r2SCAN+U gives PuCm2O6 (P-3m1) an interband ε2 (3 eV) of 2.4 and an interband ε2 (5 eV) of 4.6.
r2SCAN+rVV10 gives Sr2CuAu3Sb4 (P-4m2) an interband ε2 (0.5 eV) of 34, an interband ε2 (0.75 eV) of 21, an interband ε2 (1 eV) of 12, an interband ε2 (1.25 eV) of 7.8, an interband ε2 (1.5 eV) of 6.8 and an interband ε2 (2 eV) of 18.
DFT-r2SCAN predicts that hexagonal La$_{5}$Al$_{5}$Sn (P$\bar{6}$m2) has an interband ε2 (0.5 eV) of 53, an interband ε2 (0.75 eV) of 39, an interband ε2 (1 eV) of 37, an interband ε2 (1.25 eV) of 35, an interband ε2 (1.5 eV) of 32 and an interband ε2 (2 eV) of 24.
DFT-r2SCAN gives Ru2NbGe (I4/mmm) an interband ε2 (3 eV) of 36 and an interband ε2 (5 eV) of 13.
DFT-r2SCAN gives orthorhombic Ta$_{2}$AuAl (Pmmm) an interband ε2 (0.5 eV) of 62, an interband ε2 (0.75 eV) of 53, an interband ε2 (1 eV) of 38, an interband ε2 (1.25 eV) of 28, an interband ε2 (1.5 eV) of 26 and an interband ε2 (2 eV) of 20.
DFT-r2SCAN predicts that TiAuGa2 (P4/mmm) has an interband ε2 (3 eV) of 14 and an interband ε2 (5 eV) of 11.
DFT-r2SCAN gives monoclinic Sc$_{3}$Te$_{2}$S$_{2}$ (C2/m) an interband ε2 (3 eV) of 7.9 and an interband ε2 (5 eV) of 6.8.
DFT-r2SCAN gives tetragonal Y$_{2}$RuAu (P4/mmm) an interband ε2 (0.5 eV) of 8.9, an interband ε2 (0.75 eV) of 20, an interband ε2 (1 eV) of 37, an interband ε2 (1.25 eV) of 30, an interband ε2 (1.5 eV) of 19 and an interband ε2 (2 eV) of 14.
DFT-r2SCAN gives cubic YCu$_{5}$ (F$\bar{4}$3m) an interband ε2 (0.5 eV) of 154, an interband ε2 (0.75 eV) of 55, an interband ε2 (1 eV) of 19, an interband ε2 (1.25 eV) of 11, an interband ε2 (1.5 eV) of 11 and an interband ε2 (2 eV) of 21.
DFT-r2SCAN gives tetragonal Nb$_{5}$Mo$_{4}$Rh (P4/mmm) an interband ε2 (3 eV) of 20 and an interband ε2 (5 eV) of 19.
DFT-r2SCAN gives orthorhombic Hf$_{2}$Ir$_{5}$Pt (Pbam) an interband ε2 (3 eV) of 27 and an interband ε2 (5 eV) of 15.
DFT-r2SCAN gives orthorhombic Ca$_{3}$Mg$_{2}$Ga (Cmmm) an interband ε2 (3 eV) of 6.3 and an interband ε2 (5 eV) of 2.8.
DFT-r2SCAN predicts that MgPtSi (Pnma) has an interband ε2 (0.5 eV) of 57, an interband ε2 (0.75 eV) of 42, an interband ε2 (1 eV) of 44, an interband ε2 (1.25 eV) of 34, an interband ε2 (1.5 eV) of 25 and an interband ε2 (2 eV) of 15.
DFT-r2SCAN predicts that orthorhombic Ca$_{3}$Pd$_{2}$Ge$_{7}$ (Cmmm) has an interband ε2 (0.5 eV) of 62, an interband ε2 (0.75 eV) of 48, an interband ε2 (1 eV) of 36, an interband ε2 (1.25 eV) of 31, an interband ε2 (1.5 eV) of 25 and an interband ε2 (2 eV) of 15.
DFT-r2SCAN predicts that cubic Sc$_{6}$Ir$_{7}$Ga$_{16}$ (Fm$\bar{3}$m) has an interband ε2 (3 eV) of 9.1 and an interband ε2 (5 eV) of 12.
DFT-r2SCAN gives Ti3Rh2Sn3 (P-62m) an interband ε2 (0.5 eV) of 46, an interband ε2 (0.75 eV) of 50, an interband ε2 (1 eV) of 40, an interband ε2 (1.25 eV) of 42, an interband ε2 (1.5 eV) of 34 and an interband ε2 (2 eV) of 22.